Q: What does HSE give for oxygen vacancy near the Al2O3/Al0.25Ga0.75N(0001) interface (4.8 Å inside the a-Al2O3 layer, measured from interface 1 with the Ga-face (0001) of Al0.25Ga0.75N, site bonded to 3 Al atoms) (remark: one site in one model; this method missed its lab check)?
A: The trap energy E_T − E_V for the +1/0 transition, with respect to the Al0.25Ga0.75N valence band is 2.51 eV, the conduction band minimum of Al0.25Ga0.75N minus the (+1/0) charge transition level is 1.20 eV, the (+1/0) charge transition level above the VBM of amorphous Al2O3 is 3.12 eV and the trap depth below the conduction band of amorphous Al2O3, +1/0 transition is 2.32 eV.

Q: What does HSE give for interstitial H near the interface of Si3N4 on the polar faces of Al0.25Ga0.75N (3.6 Å into the Al0.25Ga0.75N from interface 1, the metal face, (0001), of Al0.25Ga0.75N against Si3N4, bonded to 1 N at charge +1, bonded to 1 Al + 2 Ga at charge -1) (remark: one site in one model; a metastable level; the H stays a proton, with its electrons on the stack's own atoms; this method missed its lab check)?
A: The trap energy E_T − E_V for the +1/0 transition, with respect to the Al0.25Ga0.75N valence band is 3.43 eV, the conduction band minimum of Al0.25Ga0.75N minus the (+1/0) charge transition level is 0.29 eV, the (+1/0) charge transition level above the VBM of amorphous Si3N4 is 2.64 eV and the trap depth below the conduction band of amorphous Si3N4, +1/0 transition is 1.81 eV.

Task: estimate the r²SCAN result for a near-interface N dangling bond back-bonded to two Ga and one Al for SiO2 on polar Al0.25Ga0.75N faces (in the Al0.25Ga0.75N, 1.1 Å away from interface 2 with SiO2, nitrogen face (000-1)) (remark: one site in one model; the same calculation in HSE06 failed its lab check on Si and SiC).
Answer: trap energy E_T − E_V for the 0/-1 transition, with respect to the Al0.25Ga0.75N valence band 1.24 eV

Task: estimate the HSE result for an N vacancy in the interfacial region of pseudomorphic Al0.25Ga0.75N on GaN(0001) (4.2-Å depth in GaN relative to interface 1, (0001) (Ga-polar) GaN face adjoining Al0.25Ga0.75N, bonded to 4 Ga atoms) (remark: one site in one model; a metastable level; this method missed its lab check).
Answer: trap energy E_T − E_V for the +2/+1 transition, with respect to the Al0.25Ga0.75N valence band 0.68 eV and conduction band minimum of Al0.25Ga0.75N minus the (+2/+1) charge transition level 3.04 eV